First-principles data

With ωB97M-V//ωB97X-D3(BJ), we obtain for gaseous SeH(OSiMe3) (name: hydrido(trimethylsiloxo)selenium) a Se 4p share of the extra electron's orbital in the relaxed anion of 46 %, a O 2p share of the extra electron's orbital in the relaxed anion of 45 % and a root-mean-square radius of the extra electron's orbital in the relaxed anion of 2.0 Å.